First-principles data

crystal; symmetry; case; functional; remark; result
initially clean, unterminated 4H-SiC(112̄0) after adsorbing 22.4 nm⁻² of F; -; reaction HF(g) → F(surface) + 1/2 H2(g), A = 1.07 nm² per surface cell; HSE06//r2SCAN+rVV10; "r2SCAN+rVV10 missed its lab check on metals; a rebuilt layer, which a real surface needn't reach"; mean energy of reaction for building up this coverage from zero -1.14 eV
rhodium metal; Fm3̄m; suspended 1.67 nm diameter [110]-oriented nanowire, periodic cell of 43 atoms, current parallel to the wire, at 300 K; RPBE on rescaled r2SCAN geometries; "not checked against measurements; functionals differ widely on its moments"; "ballistic conductance for a Fermi level shift of -0.2 eV 46.6 G₀; ballistic conductance for a Fermi level shift of -0.1 eV 45.9 G₀; ballistic conductance for a Fermi level shift of +0.1 eV 44.3 G₀; ballistic conductance for a Fermi level shift of +0.2 eV 45.0 G₀"
the gas-phase abstraction Ta(CH3)3Cl2 + OH → Ta(CH2)(CH3)2Cl2 + H2O; -; -; CCSD(T)//ωB97X-D3(BJ); the same calculation in ωB97M-V missed its lab check on transition metals' reaction enthalpies; ΔH_rxn at 298 K -87.1 kJ/mol
α-cristobalite SiO2(101) with 4.9 single silanols per nm²; -; "surface O atom (bonded to 2 Si, and to Sr of the adsorbate; 1.8 Å below the adsorbate-free surface's top heavy atom) beside reacted Sr(C5Me5)2 (split into C10H15Sr (on O) and C10H16 (with H from the slab, with no bond to the surface)), coverage 0.61 per nm²"; r2SCAN on r2SCAN+rVV10 geometries; other products may be lower; "O Bader charge (ground state) -1.63 e; final-state Bader charge of O, including the core-hole charge -0.91 e"